Calculated properties

* cubic Mg4 Se3 Te1 (Pm-3m): HSE06 calculated band gap 2.00 eV
* monoclinic In1 O4 W1 (P2₁/c), uniaxially strained by -1.2% along [100]: r2SCAN V/N 12.0 A^3/atom
* tetragonal In1 La1 Lu2 (P4/mmm): vdW-DF density of states within about 0.2 eV of the Fermi energy 0.982 states/eV per atom, mean Fermi speed 3.059 10⁵ m/s
* trigonal Al1 As1 Ga2 P2 (P-3m1), under 4.5 GPa pressure: HSE06 calculated band gap 0.00 eV
* PbLa2SnO6 (R3): r2SCAN electron effective mass 1.48 mₑ
* rhombohedral C1 N3 Ti3 V1 (R3m): r2SCAN V/N 9.4 A^3/atom
* LaCuO3 (R-3c), -2.4% uniaxial strain along [0001]: PBEsol resistivity ρ at 300 K 25.9 μΩ·cm
* trigonal N4 Nb2 Ti1 W1 (P3m1): LDA (VWN) density of states within about 0.2 eV of the Fermi energy 0.292 states/eV per atom